Computed values

Calculations on the (0 0 1) surface plane of Y4Ga2N (space group I4/mmm) (14.8 Å thick film) with r²SCAN yield an E_surf of 0.77 J m⁻². Calculations on the (0 0 1) surface plane of Ni2SnAs (space group Pmmn) (13.0 Å thick film) with MACE-MPA-0 (machine-learned potential) yield an E_surf of 0.86 J m⁻². With SevenNet-0+D3(BJ) (machine-learned potential), we obtain for the (0 1 0) surface plane of beta-RbCO2 (11.3 Å thick film) an E_surf of 1.26 J m⁻². Calculations on the (1 1 0) surface plane of Ca4AuZn (space group P4/mmm) (10.3 Å thick film) with optB88-vdW (remark: doubtful: it includes the strain energy of another functional's geometry) yield an E_surf of 0.68 J m⁻². With r²SCAN, we obtain for the (100) surface of MgAg2GeS4 (space group I-4) (11.3 Å film) an E_surf of 0.62 J m⁻². Calculations on the (100) surface of Mg2Cd3Se2Te3 (space group Imm2) (6.7 Å film) with HSE06 (remark: doubtful: the cells may differ in a second way, such as a distortion that only some of them made, so their differences needn't come from the stated change) yield an E_surf of 0.32 J m⁻². Calculations on the (1 1 0) surface plane of Zr2ZnIn (space group P4/mmm) (6.4 Å thick film) with PET-MAD-S 1.6 (machine-learned potential) yield an E_surf of 1.64 J m⁻². Calculations on the (1 1 0) surface plane of VNi2Al (space group Fm-3m) (10.1 Å thick film) with MACE-MPA-0 (machine-learned potential) yield an E_surf of 1.77 J m⁻². With PBEsol, we obtain for the (1 0 0) surface plane of Co3PtNi2 (space group C2/m) (11.4 Å thick film) an E_surf of 2.46 J m⁻². Calculations on the (100) surface of LaRhGa3 (space group I4mm) (6.4 Å film) with PET-OMAD-S (machine-learned potential) yield an E_surf of 1.08 J m⁻². With PET-OMat-S (machine-learned potential), we obtain for the (0 0 1) surface plane of U2RuC2 (space group I4/mmm) (12.3 Å thick film) an E_surf of 1.82 J m⁻². With HSE06, we obtain for the (10-10) surface plane of ZrNiAl-type GdPdAl (12.4 Å thick film) (remark: doubtful: it includes the strain energy of another functional's geometry) an E_surf of 1.34 J m⁻². With MACE-MPA-0 (machine-learned potential), we obtain for the (110) surface of Mo3GeSi5 (space group Imm2) (12.2 Å film) an E_surf of 2.35 J m⁻². With SevenNet-0 (machine-learned potential), we obtain for the (0 1 0) surface plane of Ag3SeF2 (space group Immm) (5.2 Å thick film) an E_surf of 0.29 J m⁻². Calculations on the (1 0 0) surface plane of Sr2MnTeO6 (space group I4/m) (11.2 Å thick film) with r²SCAN (remark: not the ground state) yield an E_surf of 0.75 J m⁻². With HSE06, we obtain for the (11-20) surface plane of Pb2CdSTe2 (space group P-3m1) (10.8 Å thick film) an E_surf of 0.23 J m⁻². With optB86b-vdW, we obtain for the (1 1 0) surface plane of VMoFe2 (space group P4/mmm) (7.7 Å thick film) (remark: doubtful: it includes the strain energy of another functional's geometry) an E_surf of 3.15 J m⁻². Calculations on the (1 1 0) surface plane of Ga2GeBi (space group I-42d) (8.5 Å thick film) with HISS (remark: doubtful: it includes the strain energy of another functional's geometry) yield an E_surf of 0.42 J m⁻². With HSE06, we obtain for the (1 1 0) surface plane of YbAu2 (space group I4/mmm) (12.9 Å thick film) (remark: doubtful: it includes the strain energy of another functional's geometry) an E_surf of 0.57 J m⁻². Calculations on the (11-20) surface plane of ordered Mg0.5Cd0.5S0.5Te0.5 (space group R3m) (4.3 Å thick film) with N12 (remark: doubtful: it includes the strain energy of another functional's geometry) yield an E_surf of 0.17 J m⁻². Calculations on the (1 0 0) surface plane of MgMnPd6 (space group I4mm) (9.7 Å thick film) with r²SCAN (remark: doubtful: it includes the strain energy of another functional's geometry) yield an E_surf of 1.63 J m⁻². With r2SCAN+D3(BJ), we obtain for the (0 0 1) surface plane of HgS (space group P4_2/mnm) (12.5 Å thick film) an E_surf of 0.40 J m⁻². Calculations on the (0 0 1) surface plane of NbVSi (space group Pnma) (7.9 Å thick film) with PBEsol yield an E_surf of 3.02 J m⁻². Calculations on the (1 1 0) surface plane of IrRh3 (space group Pmmm) (6.6 Å thick film) with HSE06 (remark: doubtful: it includes the strain energy of another functional's geometry) yield an E_surf of 2.33 J m⁻². Calculations on the (1 1 0) surface plane of NbMnRuIr (space group F-43m) (8.7 Å thick film) with LDA (remark: doubtful: it includes the strain energy of another functional's geometry) yield an E_surf of 2.60 J m⁻². With mBEEF, we obtain for the (1 0 0) surface plane of ScRh2Si (space group I4/mmm) (8.2 Å thick film) (remark: doubtful: it includes the strain energy of another functional's geometry) an E_surf of 1.59 J m⁻². With r2SCAN+D4, we obtain for the (11-20) surface plane of ordered Ga0.5Al0.5P0.75As0.25 (space group P3m1) (7.8 Å thick film) an E_surf of 0.93 J m⁻². With HSE06, we obtain for the (10-10) surface plane of Ca3PdAl3Ge2 (space group P-62m) (12.0 Å thick film) (remark: doubtful: it includes the strain energy of another functional's geometry) an E_surf of 1.07 J m⁻². With LDA, we obtain for the (100) surface of Zr3Se (space group I-4) (11.0 Å film) (remark: doubtful: it includes the strain energy of another functional's geometry) an E_surf of 1.84 J m⁻². With HSE06, we obtain for the (100) surface of La3Co (space group Pnma) (3.5 Å film) (remark: doubtful: it includes the strain energy of another functional's geometry) an E_surf of 0.93 J m⁻². With PBEsol, we obtain for the (110) surface of triclinic CuWO4 (space group P-1) (3.4 Å film) (remark: not the ground state) an E_surf of 0.40 J m⁻². Calculations on the (110) surface of Zr5C2N3 (space group I4/mmm) (4.6 Å film) with HSE06 (remark: doubtful: it includes the strain energy of another functional's geometry) yield an E_surf of 1.70 J m⁻².